Computed values

At the r2SCAN+rVV10 level, (0001)-oriented wurtzite ZnO between short-circuited tantalum-terminated TaN(111) electrodes (8 cation planes thick, rock-salt TaN strained to fit the film, single domain, at the interface that the polarization points toward) (remark: not checked against measurements; an interface reacted; the film reconstructed here) shows an areal density of contacts from the film's O to the electrode's Ta of 33.3 per nm², a shortest length of contacts from the film's O to the electrode's Ta of 2.17 Å and a mean length of contacts from the film's O to the electrode's Ta of 2.18 Å.